DD-RSH-CAM run on α-GaAsO₄, Mo_As center finished: trap level Et − Ev (0/+) = 5.60 eV, donor ionization energy (0/+) = 2.35 eV, acceptor ionization energy (-/0) = 7.40 eV, trap depth Ec − Et (-/0) = 0.55 eV
r²SCAN+rVV10 run on SrCaZnAs2 (Cmc21), (010) surface, ending in Sr over As, from the bulk band edges finished: ionization energy = 2.8 eV
r²SCAN run on ScRhO3 (P21/c), (10-1) surface, ending in half a plane of O over Sc finished: out-of-plane displacement of outer oxygen atoms (positive away from the slab centre) = -0.11 Å
r²SCAN run on monoclinic ZrO₂, (Sr_Zr–V_O) defect complex (remark: the host may rearrange around Sr_Zr–v_O(+2); the host may rearrange around Sr_Zr(0)) finished: binding energy Eb for Sr_Zr⁰ + V_O²⁺ -> (Sr_Zr–V_O)²⁺ (isolated defects minus complex) = 0.93 eV
r²SCAN run on (101̄1) NbFe₆Ge₆ surface (P6/mmm, No. 191), top layer 2 Ge, then 3 Fe finished: Fe magnetic moment (topmost sites, within atomic spheres) = 2.77 Bohr magnetons
r²SCAN+rVV10 run on PdSSe (Pbca), random alloy finished: average nearest-neighbor distance d(Pd–S) = 2.34 Å, average nearest-neighbor distance d(Pd–Se) = 2.44 Å, mean separation between nearest-neighbor sulfur atoms = 2.11 Å, average nearest-neighbor distance d(S–Se) = 2.25 Å, mean separation between nearest-neighbor selenium atoms = 2.37 Å
HSE run on α-quartz SiO₂, (As_Si–V_Si) defect complex (remark: As_Si–v_Si(+1) may not be converged) finished: trap level Et − Ev (0/+) = 2.47 eV, donor ionization energy (0/+) = 5.31 eV
r²SCAN with HSE06 band edges run on Zn₄SeS₃ (R3m, No. 160), F_S center, 3a site (0, 0, 0.56), most favorable growth conditions for the defect finished: formation energy with the Fermi level at midgap = 1.17 eV
r²SCAN with HSE06 band edges run on clinopyroxene CaZnGe₂O₆ (C2/c, No. 15), Eu_Ca center finished: emission bandwidth at 300 K for hole capture by a center of charge 0 = 0.50 eV
HSE run on alpha-Si₃N₄ (P31c, No. 159), Ga_Si center, on the 6c site with fractional coordinates (0.09, 0.83, 0.29) (remark: further charges may be stable) finished: acceptor ionization energy (-/0) = 0.79 eV, trap depth Ec − Et (-/0) = 5.35 eV
r²SCAN run on χ-WCo₃, P in dilute solid solution (remark: it replaces Co) finished: heat of solution ΔH_sol at the solubility limit = 0.87 eV, relaxation volume ΔV_rel = 0.8 Å³ per solute atom
r²SCAN+U run on Ni₀.₂₅Mg₀.₇₅WO₄ (P2/c, No. 13), random solid solution finished: heat of formation = -2.4 eV atom⁻¹
r²SCAN run on CaZn₂Si₂ (I4/mmm, No. 139), (Si_Zn + Zn_Si) defect complex, charge: 0 finished: defect formation energy E_form of a closely spaced antisite pair = 0.77 eV
r²SCAN with HSE06 band edges run on breyite (CaSiO₃), Er_Ca center, Wyckoff 2i, x = 0.24, y = 0.26, z = 0.0, growth conditions giving the defect its lowest formation energy (remark: further charges may be stable) finished: ΔEf(q = +1) with the Fermi energy at the VBM = -4.03 eV, ΔEf(q = -1) with the Fermi energy at the VBM = 7.89 eV
r²SCAN run on (112̄0) Nd₃CuGeS₇ surface (P6₃, No. 173), top layer Nd, then NdS (remark: 4f levels left out) finished: occupied surface-state level above the bulk VBM = 0.44 eV, depth of empty surface states below the conduction band minimum = 0.54 eV, mean in-plane tensile surface stress = 0.3 N/m
r²SCAN with HSE06 band edges run on Ba₂Sn (Pnma, No. 62), Sb_Sn center, in the growth environment that most promotes this defect (remark: further charges may be stable) finished: ΔEf(q = +1) with the Fermi energy at the VBM = -0.27 eV, ΔEf(q = 0) with the Fermi energy at the VBM = 0.09 eV
r²SCAN run on GdAl₂Si₂ (P3̄m1, No. 164) finished: magnetic polarization J = 0.83 T, DOS spin polarization at EF = 18 %
DD-RSH-CAM run on tetragonal perovskite BaTiO₃, W_Ba center (remark: By its imaginary polar vibration the perfect crystal would distort at 0 K, and these numbers are for the undistorted form) finished: trap level Et − Ev (3+/4+) = 2.35 eV, trap depth Ec − Et (3+/4+) = 1.99 eV, trap level Et − Ev (2+/3+) = 2.79 eV, trap depth Ec − Et (2+/3+) = 1.55 eV
r²SCAN run on (111) double perovskite Ba₂ScNbO₆ surface (Fm3̄m, No. 225), top layer half a layer of Sc, then BaO₃, from the bulk band edges finished: electron affinity (EA) = 0.3 eV
r²SCAN+rVV10 with HSE06 band edges run on CuMgInTe3 (Cm), F on Te's site, site 2a at 0.84 0 0.6, in the growth that favours it most finished: ΔEf(q = +1) with the Fermi energy at the VBM = 1.41 eV, ΔEf(q = 0) with the Fermi energy at the VBM = 1.98 eV, ΔEf(q = -1) with the Fermi energy at the VBM = 2.70 eV
r²SCAN run on LaPtGa (Pnma), (001) surface, ending in La over Pt finished: work function φ = 2.8 eV
r²SCAN run on (121) Li₄NbO₄ surface (I4/m, No. 87), top layer 2 O, then Li₂Nb finished: work function φ = 4.0 eV
r²SCAN run on (101) Ir₅Sn₇ surface (I4mm, No. 107), top layer 2 Sn, then Ir finished: mean specific surface energy = 1.27 J/m², half the trace of the mean surface stress tensor (tensile positive) = 0.1 N/m
r²SCAN run on (001) Y₂MoO₆ surface (P4₂/mnm, No. 136), top layer Y, then 2 O finished: out-of-plane displacement of outer yttrium atoms (positive away from the slab centre) = -0.42 Å
r²SCAN+rVV10 run on Cd4Te3S (Pmm2), (010) surface, ending in CdTe over CdTe and CdS, from the bulk band edges finished: electron affinity (EA) = 4.5 eV
HSE run on (213̄0) Cs₂NaC₆N₉ surface (P6₃/m, No. 176), top layer 0.5 N (out of 2 N), then C, N (out of CN₂), 0.5 N (out of NaN), C, N (out of CN₂), Cs, half a layer of N and C, from the bulk band edges finished: electron affinity (EA) = 1.3 eV
r²SCAN with HSE06 band edges run on LaHPo (P6̄m2, No. 187), Hᵢ center finished: trap level Et − Ev (-/+) = 1.60 eV, trap depth Ec − Et (-/+) = 0.63 eV
r²SCAN+rVV10 run on Ba₂SiSe₄ (P2₁/m, No. 11), electron self-trapping finished: EST = 0.41 eV, level position below the CBM = 1.62 eV, energy cost of the lattice distortion = 1.21 eV, hopping activation energy Ea = 0.37 eV
HSE run on (210) KMnO₄ surface (Pnma, No. 62), top layer O, then O and KMnO₂, from the bulk band edges finished: ionization energy = 8.9 eV
HSE run on Si₂(CN₂)N₂ (Aea2, No. 41), B_C center (remark: further charges may be stable) finished: acceptor ionization energy (-/0) = 1.65 eV, trap depth Ec − Et (-/0) = 4.15 eV
r²SCAN run on CaGa2O4 (P21/c), (100) surface, ending in O over Ca finished: occupied surface-state level above the bulk VBM = 0.69 eV, mean in-plane tensile surface stress = -0.3 N/m
HSE run on (100) RbGaCr₂O₈ surface (C2/m, No. 12), top layer O, then O, from the bulk band edges finished: electron affinity (EA) = 5.6 eV